First-principles data

When interstitial Pd in ScAl7N8 (Cm) (an ordered alloy) is calculated with DFT-r2SCAN, the shortest Pd–N separation, defect charge -2 is 2.14 Å.